Simulation summary

1. Fe2CoNi (P2/m), -2.4% biaxial strain in the (100) plane: PBE first-shell Co bond distance (max.) 2.483 angstrom, out-of-plane strain ε_⊥ for the (100) orientation 1.463 %
2. Ir2CoNi5Si8 (Pm, #6), under 1.5 GPa: PBE first-shell Co bond distance (max.) 2.846 angstrom, relative volume change -0.814 %
3. PtCoSi2 (Pmc21, #26), uniaxial strain ε = -1.2% along [100]: PBE first-shell Co bond distance (max.) 2.867 angstrom, average transverse strain 0.435 %
4. TaMoIr3Co3 (Amm2, #38): PBEsol first-shell Co bond distance (max.) 2.863 angstrom
5. MnFeCoNi (Pmm2): PBEsol first-shell Co bond distance (max.) 2.478 angstrom
6. IrCoSi2 (P21, #4), uniaxial strain ε = -1% along [100]: PBEsol first-shell Co bond distance (max.) 2.845 angstrom, average transverse strain 0.375 %
7. CoB (Pnma, #62): r2SCAN first-shell Co bond distance (max.) 2.128 angstrom
8. PtCo3Si4 (Amm2), +0.5% biaxial strain in the (010) plane: PBEsol first-shell Co bond distance (max.) 2.896 angstrom, out-of-plane strain ε_⊥ for the (010) orientation -0.696 %
9. La2Co3 (Cmce), +3% uniaxial strain along [100]: PBE first-shell Co bond distance (max.) 2.456 angstrom, average transverse strain -1.364 %
10. NbRuCo (Imma, #74): PBEsol first-shell Co bond distance (max.) 2.441 angstrom
11. CoCuSi2 (Pmc21, #26), (001) in-plane biaxial strain of +2.25%: PBEsol first-shell Co bond distance (max.) 2.354 angstrom, out-of-plane strain ε_⊥ for the (001) orientation -2.219 %
12. Mo2Ru3Co (Cm, #8), uniaxial strain ε = +0.8% along [010]: PBE first-shell Co bond distance (max.) 2.766 angstrom, average transverse strain -0.237 %
13. CoNiCu (Cm, #8), uniaxial strain ε = -1% along [010]: PBEsol first-shell Co bond distance (max.) 2.524 angstrom, average transverse strain 0.329 %
14. FeCoNi (Imm2, #44): PBEsol first-shell Co bond distance (max.) 2.497 angstrom
15. ordered Zr0.5Ti0.5CoSi2 (Pm, #6), (100) in-plane biaxial strain of +3%: PBEsol first-shell Co bond distance (max.) 2.559 angstrom, out-of-plane strain ε_⊥ for the (100) orientation -2.300 %
16. Co3NiSi8 (C2/m, #12), (100) in-plane biaxial strain of -1.5%: PBEsol first-shell Co bond distance (max.) 2.319 angstrom, out-of-plane strain ε_⊥ for the (100) orientation 1.259 %